bilayer of H-WSTe (S-W-Te from the bottom) on H-WSTe (Te-W-S from the bottom) midway between AbA BaB and AbA CbC stacking, sites lettered from the bottom, anions in capitals
functional: DFT-LDA
remark: not checked against measurements
energy relative to AbA BaB stacking: 16.22 meV per unit cell
interlayer spacing between the facing atomic planes: 2.999 Å

an antiparallel bilayer of H-WTe2 midway between AbA BaB and AbA CbC stacking, sites lettered from the bottom, anions in capitals
functional: rev-vdW-DF2
remark: not checked against measurements; sensitive to the choice of valence shells
energy relative to AbA BaB stacking: 43.31 meV per unit cell
interlayer spacing between the facing atomic planes: 3.636 Å